Computed values

## the gas-phase dissociation CH2=CMeCOOMe⁺ → CH3C(CH2)CO + OCH3⁺ (rearranged), parent molecule: methyl methacrylate
ωB97M-V//ωB97X-D3(BJ) results
remark: not checked against measurements
ΔE_diss(0 K): 1.93 eV

## amorphous InGaZnO_x (In/Ga/Zn molar ratio 3/1/2), Zn atom (bonded to 4 O; 3.39 Å from the defect) at an O vacancy holding two H (charge +2; as one H on metal and a hydroxyl; the missing O was bonded to 2 In and 1 Ga; nearest metals In at 2.1 Å, In at 2.4 Å, Ga at 2.4 Å, Ga at 3.2 Å and Zn at 3.5 Å)
HSE06 on r²SCAN geometries results
remark: such values missed their lab check; a learned potential made the glass; the sign means little, as η is near 1
zinc-67 quadrupolar coupling C_Q: -27.9 MHz

## β-Si3N4 (space group P63/m), interstitial Au, net spin 1 μB at charge -2 and 0 μB at charge -3
r2SCAN results
remark: one charge is never the lowest (negative U); this method missed its lab check
trap level E_t − E_v (2-/3-): 4.46 eV
trap depth E_c − E_t (2-/3-): 0.53 eV

## gas-phase reaction SnF(OH)3 → Sn(OH)3 + F
ωB97M-V//PBE0-D3(BJ) results
bond dissociation enthalpy (BDE) at 298 K: 469.1 kJ mol⁻¹
ΔG (298 K, 1 bar): 430 kJ mol⁻¹
ΔG (500 K, 1 bar): 403 kJ mol⁻¹
ΔG (700 K, 1 bar): 377 kJ mol⁻¹